- Y₂SSeH₂ [P-3m1], (11-20) surface, 7.5 Å film: optB88-vdW (remark: doubtful: it includes the strain energy of another functional's geometry) surface energy 1.3 J/m2
- NbPd₆Cu [P4/mmm], neutral Pd-on-Cu antisite defect (Pd_Cu), 32-atom cell: HSE03 density of states within about 0.4 eV of the Fermi level 0.568 states/eV per atom
- CdZn₄STe₄ [Cm]: DFT (LDA) (remark: doubtful: the gap is so narrow that the bands may be crossed or inverted) computed band gap 0.1 eV
- K3BiO4 [P-1]: r2SCAN-L computed smallest direct gap 1.529 eV
- Fe₂AlB₂ [Cmmm], Mn substituting for Fe (Mn_Fe), 1 in 10: PBEsol+DMFT largest lasting moment of a d shell in the paramagnet 0.687 μB, largest instantaneous moment of a d shell 1.946 μB
- Sc₃GeTe₂ [Fddd], (001) surface, 12.0 Å film: r2SCAN+SOC density of states within about 0.2 eV of the Fermi level 0.606 states/eV per atom
- YScSe₂ [R3m], neutral interstitial H (Hᵢ), 28-atom cell: DFT-PBEsol density of states within about 0.4 eV of the Fermi level 0.451 states/eV per atom
- VCoAs [Pnma], Ti substituting for vanadium (Ti_V), 1 in 8: DFT-PBEsol density of states within about 0.4 eV of the Fermi level 0.879 states/eV per atom, spin polarisation near the Fermi level 18.45 %, net spin moment of the cell 5.301 μB, largest spin moment on one atom 0.657 μB
- IrAsTe [P2₁3]: SCAN0 computed band gap 2.3 eV
- Pd₂Cu₂Sn [C2/m], Ni substituting for Pd (Ni_Pd), 1 in 12: SevenNet-l3i5 (machine-learned potential) substitution energy 0.5 eV
- CdHgZnTe₃ [P3m1], Ga substituting for Zn (Ga_Zn) (site 2 of 2), 1 in 8: DFT-r2SCAN (remark: doubtful: the moment doesn't fit the electron count, so bands are partly filled on this k-mesh) net spin moment of the cell 0.556 μB, largest spin moment on one atom 0.131 μB
- ScTiO [P4/nmm], (110) surface, 4.4 Å film: DFT-r2SCAN density of states within about 0.2 eV of the Fermi level 0.568 states/eV per atom
- Mg₁₄ZnGa [P-6m2], neutral Zn interstitial (Znᵢ), 48-atom cell: DFT-PBEsol density of states within about 0.4 eV of the Fermi level 0.389 states/eV per atom
- La2Co3NiSi4 [C222], Zn substituting for Co (site 1 of 3), 1 in 9: DFT-HSE06 density of states within about 0.4 eV of the Fermi level 0.279 states/eV per atom, spin polarisation near the Fermi level -0.49 %, largest spin moment on one atom 1.891 μB
- Sc₁₀Ge₃Te₃ [P31m], Al substituting for Ge (Al_Ge), 1 in 9: WC (remark: doubtful: it includes the strain energy of another functional's geometry) substitution energy 1.3 eV
- MnFe₂Ni₂ [R-3m], (0001) surface, 4.0 Å film: r2SCAN+rVV10 work function 3.7 eV